{"compound": "reaction Rh(acac)* → Rh* + acac* on Rh(100)", "system": "acac: acetylacetonate", "method": "rev-vdW-DF2", "remark": "the barrier may be too low, as DFT didn't follow the whole path", "stretched Rh-O bond length in the TS geometry (bond breaking) [Å]": 2.83, "ν_imag of the transition state (magnitude, slab frozen) [cm⁻¹]": 125, "Q_ads^TS (Bader, net) [e]": -0.73, "ΔZPE‡ (forward) [eV]": -0.03}